* Ca3Gd9Al13Si7O44N4 [C2]: PBEsol ΔSCF Stokes shift ΔS for Ce³⁺ ions 0.39 eV
* Gd4Si3O12 [R3]: r²SCAN+U ΔSCF Stokes shift ΔS for Ce³⁺ ions 0.32 eV
* Ca2Si5N8 [Cc]: PBEsol ΔSCF Stokes shift ΔS for Ce³⁺ ions 0.32 eV
* BaGd3YSi3O13 [P63]: r²SCAN+U ΔSCF Stokes shift ΔS for Ce³⁺ ions 0.56 eV
* Gd7LuSi6O24 [R3]: r²SCAN+U ΔSCF Stokes shift ΔS for Ce³⁺ ions 0.32 eV
* Gd3AlO6 [Cmc21]: PBEsol ΔSCF Stokes shift ΔS for Ce³⁺ ions 0.51 eV
* Ca2Gd4Al7Si3O23N [C2], site: Gd4: PBEsol ΔSCF Stokes shift ΔS for Ce³⁺ ions 0.29 eV
* La2Si3O9 [P63/m]: r²SCAN+U ΔSCF Stokes shift ΔS for Ce³⁺ ions 0.80 eV
* gadolinium pyrosilicate [P21/c], site: Gd2: r²SCAN+U ΔSCF Stokes shift ΔS for Ce³⁺ ions 0.48 eV
* LaSiO3F [P-62c]: r²SCAN+U ΔSCF (remark: in a strongly distorted host) Stokes shift ΔS for Ce³⁺ ions 0.59 eV